Calculated properties

When PtMnBr6 (R-3, rhombohedral) is calculated with LDA+U, the hole effective mass (harmonic mean over directions) is 2.079 m₀ and the maximum local spin moment is 4.565 μ_B.
We ran rVV10 on Pt4S2Se5Te (P3m1, trigonal) ((0001)-plane biaxial strain: +1.5%) and found that its atomic volume is 21.8 Å³ per atom.